Computed values

When an aluminum interstitial defect (Al_i) in orthorhombic Sb2Se3 (space group Pnma, #62) (atoms exchanged with reservoirs of the pure elements) is calculated with rev-vdW-DF2 with HSE06 band edges (remark: a lower state may be missing; not checked against measurements), the formation energy with the Fermi level at midgap is -0.89 eV and the thermodynamically stable charge state at EF = E_VBM + Eg/2 is 3 e.
When CoCl2 adsorbed on Si-terminated CoSi2(111) precovered with 5.4 CH3 per nm² (1.12 nm² cell) is calculated with RPBE//rev-vdW-DF2 (remark: the same calculation in rev-vdW-DF2 missed its lab check on clean surfaces; the surface itself rearranges; the layer rearranges into a lower form than its reference), the adsorption energy (negative values indicate binding) is -2.53 eV and the change in adsorption energy relative to the clean surface (positive = weaker binding) is -0.16 eV.
When an ordered monolayer of the carboxylic acid C11H5F17O2 (R-COOH → RCOO* + H*, R = 1H,1H,2H,2H-perfluorodecyl, H* on a surface anion) on unpassivated (110) face of rutile-structured GeO2 (areal density 3.74 nm⁻², 2-molecule supercell) is calculated with r2SCAN+rVV10 on rev-vdW-DF2 geometries (remark: not checked against measurements; sensitive to the slab's thickness), the average reaction energy per adsorbate (uncoated surface and gas as reference, negative = favourable) is -2.79 eV.
We ran DD-PBE0 on HSE06 geometries on cadmium on a lattice site (Cd_C) in C (space group Fd-3m, #227) (charge -1, spin 1/2, about C3v symmetry, nucleus: C with 4 C at 1.54 to 1.57 Å, 4.7 Å from the atom with the most spin, mean of 3 alike) and found that its isotropic HFCC for ¹³C is 4.86 MHz, its ¹³C anisotropic hyperfine parameter b (A∥ = a + 2b) is 0.45 MHz and its spin-up minus spin-down electron count in the atom's Voronoi cell is 0.004 electrons.
We ran r2SCAN on an O atom (bonded to 2 Ga and 1 Zn; 3.18 Å from the defect) at an O vacancy (charge 0; the missing O was bonded to 1 Ga and 2 Zn; nearest metals Ga at 1.5 Å, Zn at 1.7 Å, Zn at 2.2 Å, Zn at 3.1 Å and Zn at 3.2 Å) in amorphous indium gallium zinc oxide with an atomic ratio of In:Ga:Zn = 1:1:4 (remark: such values missed their lab check; a learned potential made the glass) and found that its ¹⁷O quadrupole coupling C_Q (eQV_zz/h) is 3.21 MHz and its quadrupolar asymmetry is 0.29.
We ran r2SCAN on HSE06 geometries on Be on Al's site next to Ti on Al's site in wurtzite AlN (space group P63mc) (charge -1, spin 1/2, about Cs symmetry, nucleus: N with 1 Be at 1.83 Å, 2 Al at 1.85 Å and 1 Ti at 1.91 Å, 1.91 Å from the atom with the most spin) (remark: in a test radical the isotropic part was over 25% off the all-electron value) and found that its ¹⁴N isotropic hyperfine coupling constant is -3.65 MHz and its nitrogen-14 anisotropic hyperfine parameter (A∥ − a)/2 is 0.15 MHz.
We ran r2SCAN with half a core hole on an O atom (neighbours Ga at 1.78 Å (which has 4 O), Zn at 1.88 Å (4 O), Zn at 1.97 Å (4 O)) in amorphous In-Ga-Zn oxide (In:Ga:Zn = 2:1:3) (defect-free, quenched sample 7, 1 eV broadening, energy scale calibrated to ZnO's measured peak) (remark: not checked against measurements; a learned potential made the glass) and found that its O K-edge absorption cross section at the 1st of 2 peaks is 1.05 Mb and its O K-edge XAS intensity at the top of peak 2 of 2 (as a cross section) is 1.08 Mb.
We ran r2SCAN+rVV10 on one N2 molecule in amorphous ZrSiO4 (at one cell's bottleneck, in a ring of 2 Zr, 3 Si and 5 O atoms, centred 1.85 Å from the nearest atom of the undisturbed glass, closest contact N to O 2.26 Å) (remark: a learned potential made the glass) and found that its site-to-site jump distance across the barrier is 4.2 Å, its maximum net displacement of a glass atom in the jump over the barrier is 1.1 Å, its migration energy Em for that individual jump from its shallower side, computed with coarser settings is 0.74 eV and its ETS − E(deeper site) for that single hop at coarser settings is 2.17 eV.
When the reaction Si-Si + H2 → Si-H + H-Si of one molecule with one Si-Si bond in non-crystalline SiOₓ of composition x = 1.5 (Si44O66 cell) (at one 2.41 Å bond picked as typical, with the attacked Si bonded to 4 Si, and the leaving Si to 2 O and 2 Si at angles of 102°, 110° and 118° to the bond) is calculated with PBE0-D3(BJ) on r2SCAN+rVV10 geometries (remark: the glass is a bond-switching model), the calculated electronic gap of the cell at k = 0 before the gas molecule enters is 5.01 eV, the calculated supercell band gap at Γ with the unreacted molecule nearby is 5.00 eV, the calculated electronic gap of the cell at k = 0 in the transition state (TS) is 4.69 eV and the calculated Γ-point band gap of the product supercell is 4.83 eV.
When brittle cleavage parallel to the (111) crystallographic plane of AlAs (space group F-43m, #216) (cut with steps, periodic cell with sides 8.03 and 8.03 Å and included angle 60°) is calculated with HSE06 on r2SCAN geometries (remark: not checked against measurements; may depend on the slab's thickness), the ideal work of separation to form two relaxed surfaces in the most favorable configuration found with r2SCAN is 1.969 J/m^2.
When a C atom (bonded to 3 H and C; one of 3 alike) of intact adsorbed AlEt3 on F-terminated Si(100)-(2×1) (one F per dimer atom) (at a coverage of 0.85/nm²) is calculated with PBEsol ΔSCF on r2SCAN+rVV10 geometries (remark: its lab check passed, but had no case like this; at best metastable, as a reacted form is lower), the EB(C 1s) (adsorbate-free surface E_vac = 0, calibrated to one experimental line) is 289.39 eV.
When Ca on Hf's site next to S on O's site in monoclinic HfO2 (space group P21/c) (charge -1, spin 1/2, on the O site with 3 Hf at a mean 2.08 Å, about C1 symmetry, nucleus: O with 3 Hf at 2.05 to 2.25 Å and 1 S at 2.35 Å, 2.35 Å from the atom with the most spin) is calculated with r2SCAN on HSE06 geometries (remark: this charge is never the stable one), the ¹⁷O NQCC is -2.83 MHz and the spin-up minus spin-down electron count in the atom's Voronoi cell is 0.264 electrons.